Calculated properties

When the net reaction MoF6(gas) + 6 Zn(C2H5)2(gas) → Mo(solid) + 6 Zn(C2H5)F(gas) + 6 C2H4(gas) + 3 H2(gas) is calculated with ωB97M(2) with measured sublimation enthalpies (remark: the same calculation in ωB97M-V missed its lab check), the enthalpy of reaction at 298 K is 1.63 eV.